Calculated properties

formula & system & theory & remark & ΔE relative to AbBcA BaAcB stacking [meV per unit cell] & interlayer separation measured between the facing planes of atoms [Å] \\
\hline
bilayer of α-In2Se3-type Al2Te3 (fourfold side down) midway between AbBcA BaAcB and AbBcA CbBaC stacking & stacking written from the bottom layer up, anion sites capitalized & optB86b-vdW & not checked against measurements; rough, as the gap is nearly or fully closed; sensitive to the choice of valence shells & 20.72 & 3.572 \\